DFT results

| Crystal | Space group | System | Functional | Remark | Result |
|---|---|---|---|---|---|
| NiAs-type PtSn | P63/mmc | +1.5% biaxial strain in the (0001) plane, other dimensions held | LDA | - | electronic density of states near the Fermi level (within about 0.2 eV) 0.394 states/eV per atom; mean carrier speed at the Fermi energy 9.290 10⁵ m/s |
| CaRhSi3 | I4mm | - | HSE06 | - | electronic density of states near the Fermi level (within about 0.2 eV) 0.308 states/eV per atom |
| Ag2Cu3 | R-3m, #166 | - | PBEsol | - | electronic density of states near the Fermi level (within about 0.2 eV) 0.281 states/eV per atom; Voigt–Reuss–Hill shear modulus 46.29 GPa; Hill Young's modulus EH 123.6 GPa; stiffness matrix element C11 202.7 GPa; stiffness matrix element C12 98.65 GPa; stiffness matrix element C13 81.05 GPa |
| Ta2MoZn | P4/mmm, #123 | - | r2SCAN | - | electronic density of states near the Fermi level (within about 0.2 eV) 0.356 states/eV per atom; direction-averaged Drude plasma frequency 3.633 eV; ħω_p,ab 3.621 eV; c-axis Drude plasma frequency 3.657 eV; bulk resistivity × MFP, directional mean 20.32 10⁻¹⁶ Ω m²; in-plane ρλ product 20.36 10⁻¹⁶ Ω m² |
| In2GaAsSb2 | Cm, #8 | - | PBEsol+D3(BJ) | - | electronic density of states near the Fermi level (within about 0.2 eV) 0.406 states/eV per atom |
| WMo2Al | P42/mmc, #131 | - | r2SCAN | - | electronic density of states near the Fermi level (within about 0.2 eV) 0.425 states/eV per atom |
| SrGe3Si | I4mm, #107 | - | HISS | - | electronic density of states near the Fermi level (within about 0.2 eV) 0.279 states/eV per atom |
| Ti3Mo3Si4 | Amm2, #38 | - | GAM | - | electronic density of states near the Fermi level (within about 0.2 eV) 0.737 states/eV per atom |
| VRuCoSi3 | R3m, #160 | +2% (0001) biaxial strain, out-of-plane dimension fixed | WC | - | electronic density of states near the Fermi level (within about 0.2 eV) 0.770 states/eV per atom |
| Sc3GaO | Pm-3m | - | AM05 | - | electronic density of states near the Fermi level (within about 0.2 eV) 0.582 states/eV per atom |
| W3Ge5As | C2, #5 | - | optPBE-vdW | - | electronic density of states near the Fermi level (within about 0.2 eV) 0.365 states/eV per atom |
| YNiAuZn | R3m, #160 | - | PBEsol | - | electronic density of states near the Fermi level (within about 0.2 eV) 0.555 states/eV per atom; mean carrier speed at the Fermi energy 5.319 10⁵ m/s |
| CGe7 | Pmm2 | - | PBEsol | - | electronic density of states near the Fermi level (within about 0.2 eV) 0.071 states/eV per atom; Voigt–Reuss–Hill shear modulus 55.54 GPa; Hill Young's modulus EH 135.5 GPa; Hill-averaged Poisson ratio 0.220; Vickers hardness HV from an empirical formula 8.386 GPa; polycrystalline P-wave velocity 5.304 km s⁻¹ |
| MgCuIn | F-43m, #216 | - | HSE06 | - | electronic density of states near the Fermi level (within about 0.2 eV) 0.324 states/eV per atom; mean carrier speed at the Fermi energy 13.41 10⁵ m/s |
| WMn2 | Fd-3m | - | PBEsol | - | electronic density of states near the Fermi level (within about 0.2 eV) 1.173 states/eV per atom; Voigt–Reuss–Hill shear modulus 136.2 GPa; Hill Young's modulus EH 358.9 GPa; stiffness matrix element C11 488.8 GPa; stiffness matrix element C12 247.6 GPa; stiffness matrix element C44 147.7 GPa |
| Cu2AgZn | P4/mmm | - | WC | - | electronic density of states near the Fermi level (within about 0.2 eV) 0.290 states/eV per atom |
| Ba2NiHg | R3m, #160 | lattice parameters set to Ba2NiZn values | r²SCAN+rVV10 | - | electronic density of states near the Fermi level (within about 0.2 eV) 0.869 states/eV per atom; mean carrier speed at the Fermi energy 2.877 10⁵ m/s |
| Y2PtAu | P4/mmm | on the lattice of Ca2PtAu | TM | doubtful | electronic density of states near the Fermi level (within about 0.2 eV) 0.726 states/eV per atom; mean carrier speed at the Fermi energy 5.269 10⁵ m/s |
| TiIr2 | Cmmm, #65 | - | HISS | - | electronic density of states near the Fermi level (within about 0.2 eV) 0.390 states/eV per atom |
| IrNiSi2 | Pmc21, #26 | - | r2SCAN | - | electronic density of states near the Fermi level (within about 0.2 eV) 0.304 states/eV per atom |
| Pd7Tl | I4/mmm, #139 | - | r2SCAN | - | electronic density of states near the Fermi level (within about 0.2 eV) 1.275 states/eV per atom |
| Cu3Rh4Ge2 | P-3m1, #164 | - | HSE06 | - | electronic density of states near the Fermi level (within about 0.2 eV) 0.535 states/eV per atom |
| Pd2AuAgSn | P3m1, #156 | lattice parameters set to Pd2AuInSn values | SCAN | - | electronic density of states near the Fermi level (within about 0.2 eV) 0.432 states/eV per atom |
| NbCr2Si | Ama2 | - | HSE06 | - | electronic density of states near the Fermi level (within about 0.2 eV) 0.443 states/eV per atom |
| V2In | I4/mmm | on the lattice of V2Al | LDA | - | electronic density of states near the Fermi level (within about 0.2 eV) 0.677 states/eV per atom; mean carrier speed at the Fermi energy 3.463 10⁵ m/s |
| HfCo2Cu | P4/mmm, #123 | - | HSE06 | - | electronic density of states near the Fermi level (within about 0.2 eV) 0.203 states/eV per atom; DOS spin polarization near EF -18.74 %; largest atomic spin magnetic moment 1.093 μB |
| ZrPt2Cu | I4/mmm, #139 | lattice parameters set to TiPt2Cu values | vdW-DF3-opt2 | - | electronic density of states near the Fermi level (within about 0.2 eV) 0.346 states/eV per atom; mean carrier speed at the Fermi energy 5.968 10⁵ m/s |
| ZrTiPd | P4/nmm, #129 | - | rSCAN | - | electronic density of states near the Fermi level (within about 0.2 eV) 0.809 states/eV per atom |
| TaAgPtPd | I-4m2, #119 | - | LDA | - | electronic density of states near the Fermi level (within about 0.2 eV) 0.815 states/eV per atom; mean carrier speed at the Fermi energy 2.713 10⁵ m/s |
| Ti3Mo3SnGe | R3, #146 | - | r²SCAN+SOC | - | electronic density of states near the Fermi level (within about 0.2 eV) 0.999 states/eV per atom |
| WMoSn | I4/mmm, #139 | -0.5% biaxial strain parallel to (001) | HSE12s | - | electronic density of states near the Fermi level (within about 0.2 eV) 0.224 states/eV per atom; strain energy 1.214 meV atom⁻¹; half-trace of the in-plane stress tensor (compression negative) -1.974 GPa |
| NaBaZr2O6 | P4/mmm, #123 | - | PBEsol | - | electronic density of states near the Fermi level (within about 0.2 eV) 0.594 states/eV per atom; Voigt–Reuss–Hill shear modulus 69.55 GPa; Hill Young's modulus EH 180.9 GPa; stiffness matrix element C11 250.9 GPa; stiffness matrix element C12 133.9 GPa; stiffness matrix element C13 68.27 GPa |